{"formula": "Ca₂AlF₇", "sg": "Pnma", "xc": "HSE06, on the structure from r2SCAN", "electronic permittivity in HSE06": 2.01}
{"formula": "LaCuTeS", "sg": "P2₁/c", "xc": "r2SCAN+rVV10", "density [g/cm³]": 6.45, "energy above competing phases [meV/atom]": -26, "cohesive energy [eV/atom]": 4.98}
{"formula": "ordered Rb₀.₅Na₀.₅TaO₃", "sg": "Fm-3m", "xc": "DD-RSH-CAM with spin-orbit coupling", "computed excess of the least direct gap over the band gap by DD-RSH-CAM [eV]": 0.00}
{"formula": "ordered In₀.₂Ga₀.₈Sb", "sg": "Imm2", "xc": "r2SCAN", "density [g/cm³]": 5.55, "energy above competing phases [meV/atom]": 8, "cohesive energy [eV/atom]": 2.88}